{"compound": "tetragonal Ti4CrGa3", "space_group": "I4/mmm, No. 139", "system": "Ta-for-Ti substitution (TaTi), 1/16 substitution", "method": "r2SCAN+SOC", "substitution energy [eV]": 0.88}
{"compound": "rhombohedral MgHfAs2", "space_group": "R3m, No. 160", "system": "Bi-for-As substitution (BiAs) (site 1 of 2), 1/32 substitution", "method": "DFT (r2SCAN)", "substitution energy [eV]": 1.86}
{"compound": "ZrNi2Si2", "space_group": "I4/mmm", "system": "Zn substituting for Ni, 1 in 10", "method": "DFT (PBEsol)", "substitution energy [eV]": 1.18}
{"compound": "rhombohedral LaCr4Se8", "space_group": "R-3m, No. 166", "system": "Mn-for-Cr substitution (MnCr) (site 2 of 2), 1/8 substitution", "method": "DFT (r2SCAN)", "remark": "doubtful: it includes the strain energy of another functional's geometry", "substitution energy [eV]": -0.05}
{"compound": "orthorhombic LaScO3", "system": "S-for-O substitution (SO) (4-fold site), 1/24 substitution", "method": "SevenNet-0+D3(BJ) (machine-learned potential)", "substitution energy [eV]": 3.46}
{"compound": "cubic Hf4BC3", "space_group": "Pm-3m, No. 221", "system": "N-for-B substitution (NB), 1/4 substitution", "method": "DFT (PBEsol)", "substitution energy [eV]": -3.83}
{"compound": "monoclinic Ga7AlP2Sb6", "space_group": "Cm, No. 8", "system": "Sn-for-Ga substitution (SnGa) (site 4 of 7), 1/21 substitution", "method": "r2SCAN+D3(BJ)-ATM", "remark": "doubtful: it includes the strain energy of another functional's geometry", "substitution energy [eV]": 0.83}
{"compound": "triclinic IrPtNi4Al6", "space_group": "P1, No. 1", "system": "Ge-for-Al substitution (GeAl) (site 4 of 6), 1/18 substitution", "method": "DFT (r2SCAN)", "substitution energy [eV]": 1.73}
{"compound": "orthorhombic Ba2MgP2", "space_group": "Ibam, No. 72", "system": "O-for-P substitution (OP), 1/12 substitution", "method": "r2SCAN+D3(BJ)-ATM", "substitution energy [eV]": -1.15}
{"compound": "Hg2Zn2SeTe3", "space_group": "Pm", "system": "P substituting for Se (site 1 of 2), 1 in 4", "method": "DFT (r2SCAN)", "substitution energy [eV]": 1.13}
{"compound": "tetragonal Ag2MnGeS4", "space_group": "I-4, No. 82", "system": "P-for-S substitution (PS), 1/16 substitution", "method": "DFT (r2SCAN)", "substitution energy [eV]": 1.63}
{"compound": "CaCu3S3", "space_group": "R-3", "system": "Sr substituting for Ca, 1 in 8", "method": "SevenNet-l3i5 (machine-learned potential)", "substitution energy [eV]": 0.13}